Calculated properties

PdAuSi₄ in P4/mmm
functional: DFT (PBEsol)
near-Fermi-level density of states (DOS, window half-width ≈ 0.2 eV): 0.480 states/eV per atom

titanium monosulfide in P-6m2, 4 GPa
functional: LAK
near-Fermi-level density of states (DOS, window half-width ≈ 0.2 eV): 0.146 states/eV per atom

TaPt3 in Pm-3m, +2% biaxial strain in the (110) plane
functional: WC
near-Fermi-level density of states (DOS, window half-width ≈ 0.2 eV): 1.236 states/eV per atom
average electron speed at the Fermi level: 2.525 10⁵ m/s
strain energy Es: 14.77 meV/atom
average of the two in-plane principal stresses (tension taken as positive): 7.749 GPa

Nb₃Pt₂ in P6₃/mmc
functional: DFT (r2SCAN)
near-Fermi-level density of states (DOS, window half-width ≈ 0.2 eV): 0.847 states/eV per atom
modulus of rigidity (Hill average): 28.38 GPa
Young's modulus E in the Hill approximation: 80.98 GPa
elastic modulus C11: 190.0 GPa
elastic modulus C12: 178.0 GPa
elastic modulus C13: 164.9 GPa

Ta₂FeCu in P4/mmm
functional: hybrid DFT (HSE06)
near-Fermi-level density of states (DOS, window half-width ≈ 0.2 eV): 0.667 states/eV per atom
spin polarization P close to the Fermi level: 18.87 %
maximum spin magnetic moment on a single atom: 2.332 Bohr magnetons

Ta₅TiGa₂C₂ in Amm2
functional: DFT (PBEsol)
near-Fermi-level density of states (DOS, window half-width ≈ 0.2 eV): 0.449 states/eV per atom
modulus of rigidity (Hill average): 106.2 GPa
Young's modulus E in the Hill approximation: 274.5 GPa
Poisson's ratio (Voigt–Reuss–Hill average): 0.293
speed of sound (longitudinal, polycrystalline): 5.281 km s⁻¹
S-wave velocity of the polycrystalline material: 2.859 km s⁻¹

Sc₆CSb in R-3, in the Ti₆CSb lattice
functional: DFT (PBEsol)
near-Fermi-level density of states (DOS, window half-width ≈ 0.2 eV): 0.863 states/eV per atom

AgInSTe in R3m
functional: hybrid DFT (HSE06)
near-Fermi-level density of states (DOS, window half-width ≈ 0.2 eV): 0.225 states/eV per atom
modulus of rigidity (Hill average): 9.39 GPa
Young's modulus E in the Hill approximation: 26.39 GPa
elastic modulus C11: 58.80 GPa
elastic modulus C12: 43.31 GPa
elastic modulus C13: 34.85 GPa

Sc₃InO in Pm-3m, +0.5% axial strain in the [111] direction
functional: LAK
near-Fermi-level density of states (DOS, window half-width ≈ 0.2 eV): 0.731 states/eV per atom
strain energy Es: 0.096 meV/atom
uniaxial stress (+ tensile, − compressive): 0.847 GPa

Ti₄CrMoNi₂ in P4/mmm
functional: AM05
near-Fermi-level density of states (DOS, window half-width ≈ 0.2 eV): 0.958 states/eV per atom

Mg₂CoAl in P6₃/mmc
functional: OFR2
near-Fermi-level density of states (DOS, window half-width ≈ 0.2 eV): 0.764 states/eV per atom

KTcCl₆ in R-3m, +1.12% [1-100]/[11-20] shear strain
functional: DFT (LDA)
near-Fermi-level density of states (DOS, window half-width ≈ 0.2 eV): 1.331 states/eV per atom